First-principles data

Within PBEsol, the (110) facet of tetragonal ZnAuZr2 in No. 123 (6.6 Å film) is found to have a surface energy γ of 1.65 J m⁻². The (100) facet of monoclinic VBaAs2O8 in No. 12 (12.3 Å film) was studied in PBEsol, where its surface energy γ equals 0.46 J m⁻². Within LDA, the (110) facet of tetragonal Sc4PS4 in No. 87 (5.8 Å film) (remark: doubtful: it includes the strain energy of another functional's geometry) is found to have a surface energy γ of 1.38 J m⁻². Within HSEsol, the (110) facet of tetragonal Ga5PtRh4 in No. 123 (8.3 Å film) (remark: doubtful: it includes the strain energy of another functional's geometry) is found to have a surface energy γ of 1.68 J m⁻². Within r2SCAN+rVV10, the (10-10) facet of rhombohedral SnCdRb2Cl6 in No. 148 (4.4 Å film) is found to have a surface energy γ of 0.18 J m⁻². Within PBEsol, the (001) facet of monoclinic AlLiSi2O6 in No. 15 (7.4 Å film) is found to have a surface energy γ of 1.51 J m⁻². The (001) facet of monoclinic Fe2NiSe4 in No. 12 (15.6 Å film) was studied in PBEsol, where its surface energy γ equals 1.31 J m⁻². The (100) facet of tetragonal Cu2PtFe in No. 119 (3.7 Å film) was studied in SevenNet-0 (machine-learned potential), where its surface energy γ equals 1.59 J m⁻².